DFT results

Q: What does PBEsol+SOC give for BaAuGe in #187?
A: The D(E) averaged from about 0.2 eV below to about 0.2 eV above E_F is 0.837 states/eV per atom.

Task: estimate the DFT (LDA) result for CoPd8 in I4/mmm.
Answer: D(E) averaged from about 0.2 eV below to about 0.2 eV above E_F 1.604 states/eV per atom, electron spin polarization in an energy window around E_F -46.08 % and max. atomic spin moment m_s 2.104 μB

Q: What does mBEEF give for TaMoCN in #31?
A: The D(E) averaged from about 0.2 eV below to about 0.2 eV above E_F is 0.367 states/eV per atom.

Task: estimate the DFT-HSE06 result for Mg6GaSn in Amm2 (remark: doubtful: the k-mesh, or the interpolation on it, may be too coarse).
Answer: D(E) averaged from about 0.2 eV below to about 0.2 eV above E_F 0.385 states/eV per atom